Computed values

## gaseous Mo(O)MeCl, name: chloro(methyl)oxomolybdenum
G0W0@ωB97X-D3(BJ)//ωB97X-D3(BJ) results
remark: not checked against measurements
binding energy of occupied level 7 (counted from the highest, with levels of like energy grouped): 12.3 eV
binding energy of occupied level 8 (counted from the highest, with levels of like energy grouped): 12.9 eV
binding energy of occupied level 9 (counted from the highest, with levels of like energy grouped): 13.7 eV
binding energy of occupied level 10 (counted from the highest, with levels of like energy grouped): 14.3 eV
binding energy of occupied level 11 (counted from the highest, with levels of like energy grouped): 14.3 eV
binding energy of occupied level 12 (counted from the highest, with levels of like energy grouped): 14.6 eV

## clean Si0.25Ge0.75(001)-(2×1) surface, band of the antisymmetric As-H stretch of AsH2 bonded to Si (one mode per cell) at the reacting site after the step AsH3(g) → AsH2* + H* (at the two atoms of one dimer (bare Si and bare Si)), 2.5 nm² supercell
r2SCAN+rVV10 results
remark: the product may have lower forms
harmonic wavenumber: 2147 cm-1
anharmonic wavenumber (Morse estimate): 2067 cm-1
harmonic wavenumber with D in place of H: 1529 cm-1

## Rh (rhodium) (space group Fm-3m), [1-10] step on the (110) surface, non-reconstructed (3 3 -1) vicinal slab, 1 ML step height, 5.7 Å terrace width
r2SCAN+rVV10 on rescaled PBEsol geometries results
remark: run without spin, though a magnetic state lies lower; such dipoles came out smaller than the few measured ones
step dipole moment per period (positive if it lowers the work function): -0.069 D

## CuAl2 (copper dialuminide) (space group I4/mcm), randomly distributed substitutional Ta on Al sites, 4% of Al sites, equivalent to 2.9 per 100 total lattice sites
r2SCAN on PBEsol geometries results
rough share of the projected density of states at the Fermi level (on Cu): 46 %
rough share of the projected density of states at the Fermi level (on Al): 35 %
rough share of the projected density of states at the Fermi level (on Ta): 19 %

## NH2NH* on Ru(10-15) at an acac precoverage of 1.8 nm⁻², 1.69 nm² cell, acac: acetylacetonate
r2SCAN+rVV10//rev-vdW-DF2 results
remark: the same calculation in rev-vdW-DF2 missed its lab check on clean surfaces
formation energy (against NH3(g) and H2(g)): -0.25 eV

## Mo3Si (trimolybdenum silicide) (space group Pm-3n), Cr3Si prototype, [111] tensile loading, all other stresses zero
r2SCAN results
shortest Mo-Si distance (among the unstrained crystal's neighbours, at the highest stress): 2.64 Å
longest Mo-Si distance (among the unstrained crystal's neighbours, at the highest stress): 3.03 Å
shortest Mo-Mo distance (among the unstrained crystal's neighbours, at the highest stress): 2.54 Å
longest Mo-Mo distance (among the unstrained crystal's neighbours, at the highest stress): 2.54 Å

## reaction CoCp2* → Co(cyclo[CCHCHCHCH])(Cp)* + H* on Co/Si-terminated CoSi(100) precovered with 5.1 CH3 per nm², 1.56 nm² surface supercell
harmonic transition-state theory on RPBE//rev-vdW-DF2 results
remark: any barrier to entering the layer is left out; may be too fast, as any rise to the separated fragments isn't counted
log10 of the reaction probability per collision from the gas (300 °C, if the layer doesn't block it): -14.5

## Ta2N (ditantalum nitride) (space group P-3m1), unsupported 0.44-nm-thick nanosheet with (10-10) faces, made, 5 atomic planes thick, tantalum outermost on each side, initially 0.89 Å from the tantalum plane beneath
r2SCAN results
remark: this method missed its lab check on elements' work functions
work function: 4.57 eV

## bare (0001)-oriented cobalt surface, surface Co atom (bonded to 9 Co, and to C of the adsorbate; 0.1 Å above the adsorbate-free surface's top heavy atom) beside intact adsorbed Pt(MeCp)Me3, 1.19 nm⁻² coverage
PBEsol ΔSCF on r2SCAN+rVV10 geometries results
remark: its lab check passed, but had no case like this; at best metastable, as a reacted form is lower; about the mean of a spin-split line
core-level Co 2p3/2 binding-energy shift (relative to the substrate's own line): -0.14 eV

## bare rutile TiO2(110), ordered monolayer of the thiol C10H5F17S (R-SH → RS* + H*, R = 1H,1H,2H,2H-perfluorodecyl, H* on a surface anion), 2.61 molecules per square nanometre, with 1 in the computational cell
optB88-vdW on rev-vdW-DF2 geometries results
remark: not checked against measurements; sensitive to the slab's thickness
reaction energy per molecule (from the uncoated surface and the gas, negative if favourable): -2.02 eV

## amorphous 1:3:6 indium-gallium-zinc oxide, O atom (neighbours Ga at 1.79 Å (which has 4 O), Zn at 1.91 Å (4 O), Zn at 1.94 Å (4 O)), undefected host, quenched structure no. 6
HSE06 ΔSCF on r2SCAN geometries results
remark: not checked against measurements; a learned potential made the glass
core-level O 1s binding-energy shift (relative to its element's mean in the defect-free film): 0.10 eV

## SiH2I2* → SiH2I* + I* on Si-terminated NiSi2(111) with 15.6 Si/nm² preadsorbed, 1.15 nm² surface supercell
harmonic transition-state theory on RPBE//rev-vdW-DF2 results
remark: the reactant is unbound in this method, so this means little
log10 of the forward rate constant in s⁻¹ (200 °C): 6.6
log10 of the forward rate constant in s⁻¹ (300 °C): 7.6
log10 of the forward rate constant in s⁻¹ (400 °C): 8.3

## MeOH adsorbed on GaN(0001), with H on three in four of the top Ga atoms, molecular adsorption, coverage 0.95 nm⁻²
r2SCAN+rVV10 results
remark: the slab has an unscreened polarization field
net Bader charge on the adsorbate: 0.03 e
vacuum level shift on adsorption: -0.85 eV

## Zn-O bond cleavage in Zn(OH)(H2O)2-OZn(OH)(H2O)2 (a cluster model for In, Ga, Zn or Sn oxides such as IGZO or ITO) by HF2⁻ in aqueous solution, 3 additional explicit waters, etchant concentration 1 mol/L, via initial coordination of the entering group to the metal
ωB97M-V/SMD//B3LYP-D4 results
remark: this method missed its lab check; the change with temperature is unreliable; the metal has fewer neighbors than in many solids, so may react far more easily than its film; the metal may hold too few waters; ωB97M-V's barriers on metals are below measured ones; forms with a further bridge, which can be much lower, were left out
Gibbs energy barrier at 80 °C (largest rise from the reactants or any minimum reached first): 40.9 kJ/mol
log10 of the Eyring rate per bond in s⁻¹ (80 °C, 1 mol/L of etchant): 6.8

## amorphous InGaZnO4 generated with a cooling rate of 270 K/ps, Zn atom (neighbours O at 2.00, 2.01 and 2.02 Å; H at 1.68 Å; nearest metal Zn at 3.05 Å; 1.68 Å from the defect) at two interstitial H from a split H2 (charge 0; as one H on metal and a hydroxyl; the metals nearest to either H are Zn at 1.7 Å, In at 2.1 Å, Zn at 2.5 Å, Zn at 2.5 Å and In at 2.7 Å)
HSE06 on r2SCAN geometries results
remark: such values missed their lab check; a learned potential made the glass
quadrupole coupling C_Q of ⁶⁷Zn: -7.0 MHz
field-gradient asymmetry η: 0.13

## Si(100)-2×1 with both atoms of every dimer capped by a single H, reaction Si-H* + Ni(iPr-amd)2 → Si-Ni(iPr-amd)* + HiPr-amd (ligand exchange on a hydrogen-ended surface; iPr-amd = N,N'-diisopropylacetamidinato), surface cell area 1.18 nm²
r2SCAN+rVV10 results
remark: crowded by its periodic images
zero-point correction to the activation barrier (from the adsorbed state): -0.08 eV
zero-point correction to the transition-state energy (relative to the separated reactants): -0.06 eV

## amorphous In-Ga-Zn oxide (In:Ga:Zn = 3:2:1), O atom (bonded to 2 In and 1 Ga; 3.18 Å from the defect) at an O vacancy (charge 0; the missing O was bonded to 1 In, 1 Ga and 1 Zn; nearest metals Zn at 2.1 Å, In at 2.3 Å, Ga at 2.5 Å, Ga at 2.6 Å and Zn at 3.2 Å)
r2SCAN results
remark: such values missed their lab check; a learned potential made the glass
quadrupole coupling C_Q of ¹⁷O: -4.14 MHz
field-gradient asymmetry η: 0.77

## Ru(EtCp)2 adsorbed on fluorinated bixbyite In2O3(111), with 3.4 bridging F per nm², molecular adsorption, coverage 0.56 nm⁻²
r2SCAN+rVV10 results
shortest bond from adsorbate C to surface In: 2.85 Å
largest change in Ru-C bond length on adsorption: -0.037 Å
largest change in C-C bond length on adsorption: 0.014 Å

## P_Si–H complex near the Si(001)/HfO2 interface, depth 8.5 Å in the Si, upper (001) face against HfO2, interface 1
HSE06 results
remark: one site in one model; the passivant doesn't stay bonded at the defect; not checked against measurements
binding energy (positive if bound) relative to a free H atom (Fermi level at the VBM of Si): 1.03 eV
binding energy (positive if bound) relative to a free H atom (Fermi level at mid-gap of Si): 1.07 eV
binding energy (positive if bound) relative to a free H atom (Fermi level at the CBM of Si): 1.64 eV

## β-silicon nitride, aluminum dopant on a silicon site, charge 0, 1 unpaired e⁻, defect conc. 1E20/cm³
HSE06 (partly with r2SCAN force constants) + T-matrix and Boltzmann transport results
remark: the same calculation in r2SCAN missed its lab check; leaves out scattering by the defect's spin or reorientation; this method makes the pure crystal's conductivity far too high
mean phonon-defect scattering rate from the force-constant change alone (2 THz): 0.58 ns⁻¹
mean phonon-defect scattering rate from the force-constant change alone (3 THz): 5.7 ns⁻¹
mean phonon-defect scattering rate from the force-constant change alone (4 THz): 10 ns⁻¹
mean phonon-defect scattering rate from the force-constant change alone (6 THz): 79 ns⁻¹
mean phonon-defect scattering rate from the force-constant change alone (8 THz): 130 ns⁻¹
mean phonon-defect scattering rate from the force-constant change alone (12 THz): 110 ns⁻¹

## (001)-oriented polar orthorhombic ZrO2 (space group Pca2_1) between short-circuited (110)-oriented molybdenum electrodes, 8 cation planes thick, bcc Mo strained to fit the film, abrupt single-domain model, polarization counted from cubic fluorite, with 1/2 O removed for each outermost cation at its top interface, polarized toward the top interface
r2SCAN+rVV10 results
remark: the same calculation in HSE06 missed its lab check
electron barrier (interface that the polarization points away from): 1.38 eV
electron barrier (interface that the polarization points toward): 1.04 eV
hole barrier (interface that the polarization points away from): 3.04 eV
hole barrier (interface that the polarization points toward): 3.39 eV

## gas-phase DI process e⁻ + MoO2Cl2(OH2) → 2e⁻ + MoO2Cl2⁺ + H2O
CCSD(T)//ωB97X-D3(BJ) results
remark: not checked against measurements; some of this molecule's thresholds have a large triples correction
thermochemical threshold energy at 0 K: 12.17 eV

## V_O with 2 La replacing 2 adjacent Hf near the a-HfO2/a-SiO2 interface, 5.5 Å deep in a-HfO2, measured from interface 1
TASK results
remark: one site in one model; includes a wider rearrangement of the stack; the same calculation in HSE06 missed its lab check
transition level above valence band of amorphous HfO2 (0/-1): 3.77 eV
transition level above valence band of amorphous HfO2 (-1/-2): 4.32 eV

## 4H-silicon carbide, titanium dopant on a silicon site next to interstitial nitrogen, charge-state-specific ground-state geometry
HSE06 results
remark: not checked against measurements
change in formation energy at a hydrostatic volume change of -1.5% (charge -1, Fermi level at the valence band top): 365 meV
change in formation energy at a hydrostatic volume change of +1.5% (charge -1, Fermi level at the valence band top): -356 meV
change in formation energy at -2% biaxial strain in the (001) plane (charge -1, Fermi level at the valence band top): 463 meV
change in formation energy at +2% biaxial strain in the (001) plane (charge -1, Fermi level at the valence band top): -644 meV
change in formation energy at -1% strain under uniaxial stress along [100] in the most favourable orientation (charge -1, Fermi level at the valence band top): -17 meV
change in formation energy at +1% strain under uniaxial stress along [100] in the most favourable orientation (charge -1, Fermi level at the valence band top): -175 meV